Formula  Symmetry  System  Method  Remark  Result
Ti2CrMn2Fe  C2/m  -  DFT-r2SCAN  doubtful  formation enthalpy -0.11 eV/atom
MgSc2Al  Fm-3m  -  DFT-PBEsol  -  cell volume per atom 20.3 Å³ per atom
Hg1 Mg1 Se2  P3m1  same cell size and shape as MgHgS$_{2}$  DFT-r2SCAN  without LO-TO splitting  maximum zone-center phonon frequency (no LO-TO splitting) 348 cm⁻¹
Ge1 Ta5  P2/m  -  MS1  -  density of states within about 0.4 eV of the Fermi energy 0.784 states/eV per atom
TiCr2  Fd-3m  -3% biaxial strain in the (001) plane  DFT-PBEsol  -  lowest optical phonon frequency at Γ (imaginary shown as negative) 230.0 cm⁻¹
Co2 Cu2 In2 Ti1 Zr1  P$\bar{4}$m2  -  DFT-HSE06  -  cell volume per atom 15.0 Å³ per atom
Ag2MnSnS4  I-42m  -  DFT-r2SCAN  -  maximum zone-centre vibrational frequency of the computational cell 374.8 cm⁻¹; maximum local spin moment 4.360 μB
In2 N7 Sc4 Y1  R3m  -  DFT-PBEsol  without LO-TO splitting  maximum zone-center phonon frequency (no LO-TO splitting) 616 cm⁻¹